Computed values

* Cu2 Ga1 In1 O4 (P-3m1), +0.8% biaxial strain in the (10-10) plane: PBEsol (remark: doubtful: it includes the strain energy of another functional's geometry) energy relative to the unstrained structure 4.409 meV atom⁻¹
* Cd1 Cu2 S2 Sn1 Te2 (Fmm2), +1% biaxial strain in the (001) plane: AM05 energy relative to the unstrained structure 0.992 meV atom⁻¹, ⟨σ_∥⟩ (tension positive) 0.617 GPa
* Al1 Se2 Ta1 Te2, 2D form, +3% uniaxial strain along a shortest lattice vector, other dimensions held: PBEsol (remark: doubtful) energy relative to the unstrained structure 3.615 meV atom⁻¹
* As1 Ga2 In3 Sb4 (R3m), -2.4% biaxial strain in the (0001) plane: vdW-DF-cx energy relative to the unstrained structure 10.63 meV atom⁻¹, ⟨σ_∥⟩ (tension positive) -2.323 GPa
* Pt5 S7 Se3 (P3m1), +1.6% uniaxial strain along [1-100]: rev-vdW-DF2 energy relative to the unstrained structure 2.130 meV atom⁻¹, uniaxial stress (+ tensile, − compressive) 2.245 GPa
* half-Heusler LiMgP (F-43m), +1% uniaxial strain along [110]: PBEsol energy relative to the unstrained structure 0.519 meV atom⁻¹, uniaxial stress (+ tensile, − compressive) 1.019 GPa
* LaCr2BO6 (R32), +0.75% shear strain between [1-100] and [0001]: MACE-MPA-0 (machine-learned potential) energy relative to the unstrained structure 0.063 meV atom⁻¹, tangential stress 0.242 GPa
* Cd3Se2Te (Cmc21), -3.6% uniaxial strain along [100]: PET-OMAD-S+D3(BJ) (machine-learned potential) energy relative to the unstrained structure 4.787 meV atom⁻¹, uniaxial stress (+ tensile, − compressive) -1.449 GPa
* G-phase Zr₆Co₇Al₁₆, +0.5% uniaxial strain along [001]: PET-MAD-S 1.6 (machine-learned potential) energy relative to the unstrained structure 0.181 meV atom⁻¹, uniaxial stress (+ tensile, − compressive) 0.755 GPa
* Ge1 Pd4 Si1 (C2/m), -3.6% biaxial strain in the (001) plane: MACE-MPA-0 (machine-learned potential) (remark: doubtful) energy relative to the unstrained structure 22.72 meV atom⁻¹, ⟨σ_∥⟩ (tension positive) -6.184 GPa
* Al2 Ga1 In1 Sb4 (Cm), +1% uniaxial strain along [001], other dimensions held: PBEsol energy relative to the unstrained structure 0.681 meV atom⁻¹, uniaxial stress (+ tensile, − compressive) 0.921 GPa
* As4 Ga4 Sc1 Ta2 Y1 (C222), -1% uniaxial strain along [100]: MACE-MPA-0 (machine-learned potential) energy relative to the unstrained structure 0.805 meV atom⁻¹, uniaxial stress (+ tensile, − compressive) -1.553 GPa
* N6 Nb1 Ta5 (Cm), +3% uniaxial strain along [100], other dimensions held: r2SCAN energy relative to the unstrained structure 16.83 meV atom⁻¹, uniaxial stress (+ tensile, − compressive) 15.34 GPa
* Si5C3 (P-43m), -3% biaxial strain in the (001) plane: non-SCC DFTB (tight binding) energy relative to the unstrained structure 13.51 meV atom⁻¹, ⟨σ_∥⟩ (tension positive) -4.522 GPa
* Ge3 Mn4 Si1 (R3), +3% biaxial strain in the (11-20) plane, other dimensions held: PET-OMat-S (machine-learned potential) energy relative to the unstrained structure 21.44 meV atom⁻¹, ⟨σ_∥⟩ (tension positive) 8.046 GPa
* Ga1 In3 Sb4 (Amm2), +2.4% uniaxial strain along [010]: SevenNet-l3i5 (machine-learned potential) energy relative to the unstrained structure 2.218 meV atom⁻¹, uniaxial stress (+ tensile, − compressive) 0.847 GPa
* Si1 Sn7 (P3m1), +1.5% biaxial strain in the (10-10) plane, other dimensions held: PBE energy relative to the unstrained structure 4.436 meV atom⁻¹, ⟨σ_∥⟩ (tension positive) 1.343 GPa
* Ba1 O6 Pb1 Sn2 (I-42m), +3% biaxial strain in the (001) plane: PBE energy relative to the unstrained structure 17.24 meV atom⁻¹, ⟨σ_∥⟩ (tension positive) 6.379 GPa
* Nb2 O10 Ta1 V1 (Amm2), +1% biaxial strain in the (100) plane: PET-OMat-S (machine-learned potential) energy relative to the unstrained structure 2.295 meV atom⁻¹, ⟨σ_∥⟩ (tension positive) 2.103 GPa
* Al2 Ga3 In1 N6 (Pm), +1% uniaxial strain along [010]: r2SCAN energy relative to the unstrained structure 0.956 meV atom⁻¹, uniaxial stress (+ tensile, − compressive) 2.721 GPa
* Hg1 S2 Zn1 (P6₃mc), +2.25% uniaxial strain along [1-100], other dimensions held: Stillinger-Weber (force field) energy relative to the unstrained structure 4.530 meV atom⁻¹, uniaxial stress (+ tensile, − compressive) 2.856 GPa
* Nb1 O10 Ta3 (Cm), +1.5% biaxial strain in the (100) plane, other dimensions held: PET-OMat-S (machine-learned potential) energy relative to the unstrained structure 10.19 meV atom⁻¹, ⟨σ_∥⟩ (tension positive) 7.393 GPa
* Bi2 La1 Nd1 (R-3m), -1.5% biaxial strain in the (0001) plane: PET-OMat-S (machine-learned potential) energy relative to the unstrained structure 2.990 meV atom⁻¹, ⟨σ_∥⟩ (tension positive) -0.897 GPa
* Co1 O2 Zn1 (Cm), -3% biaxial strain in the (001) plane, other dimensions held: rigid-ion Morse (force field) energy relative to the unstrained structure 20.72 meV atom⁻¹, ⟨σ_∥⟩ (tension positive) -10.04 GPa
* Ge3 Si8 Sn1 (P3m1), +2.4% biaxial strain in the (0001) plane: MACE-MPA-0 (machine-learned potential) energy relative to the unstrained structure 12.52 meV atom⁻¹, ⟨σ_∥⟩ (tension positive) 3.596 GPa
* As1 Cd2 Cl1 (P3m1), -1% biaxial strain in the (0001) plane: optB86b-vdW energy relative to the unstrained structure 1.739 meV atom⁻¹, ⟨σ_∥⟩ (tension positive) -0.817 GPa
* Mg5 O6 Zn1 (P2/m), -3.6% uniaxial strain along [001]: PBE energy relative to the unstrained structure 12.31 meV atom⁻¹, uniaxial stress (+ tensile, − compressive) -10.97 GPa
* Si7 Sn1 (Amm2), -2% biaxial strain in the (001) plane: LAK energy relative to the unstrained structure 9.448 meV atom⁻¹, ⟨σ_∥⟩ (tension positive) -3.532 GPa
* Ga7 In1 P8 (P3m1), +3% biaxial strain in the (0001) plane, other dimensions held: PET-OMat-S (machine-learned potential) energy relative to the unstrained structure 20.48 meV atom⁻¹, ⟨σ_∥⟩ (tension positive) 4.716 GPa
* Ga2ScAlO6 (P1), +1% biaxial strain in the (100) plane: PBEsol energy relative to the unstrained structure 1.423 meV atom⁻¹, ⟨σ_∥⟩ (tension positive) 2.035 GPa
* Ba2 O6 Pb1 Zr1 (P4/mmm), +1.5% uniaxial strain along [001]: PBEsol energy relative to the unstrained structure 2.260 meV atom⁻¹, uniaxial stress (+ tensile, − compressive) 3.347 GPa
* Mg3CoF8 (Cmmm), +2% biaxial strain in the (100) plane, other dimensions held: PBEsol (remark: doubtful) energy relative to the unstrained structure 6.073 meV atom⁻¹